Computed values

With r2SCAN+rVV10, we obtain for Ca$_2$PCl (10$\bar{1}$4) (R$\bar{3}$m) a γ$_{surf}$ of 0.59 J/m^2.
With r2SCAN meta-GGA, we obtain for NaBa$_3$Ti$_5$Ta$_3$O$_{21}$ (110) (Cmc2$_1$) a γ$_{surf}$ of 1.04 J/m^2.
Calculations on Sc$_3$MgC$_4$ (101) (Immm) with r2SCAN meta-GGA yield a γ$_{surf}$ of 1.79 J/m^2.
With r2SCAN meta-GGA, we obtain for the (213) surface of YIr2B2C (I4/mmm) a γ$_{surf}$ of 2.05 J/m^2.
Calculations on the (111) surface of CsCl-type GdAl (Pm-3m) with r2SCAN meta-GGA yield a γ$_{surf}$ of 1.26 J/m^2.
Calculations on ordered Cd$_{0.75}$Zn$_{0.25}$S (110) (P$\bar{4}$3m) with r2SCAN meta-GGA yield a γ$_{surf}$ of 0.48 J/m^2.
With r2SCAN meta-GGA, we obtain for Hf$_4$Os$_3$Ir (110) (Im$\bar{3}$m) a γ$_{surf}$ of 2.31 J/m^2.
Calculations on a (10-17) slab of LiNO3 (R-3c) with r2SCAN+rVV10 yield a γ$_{surf}$ of 0.40 J/m^2.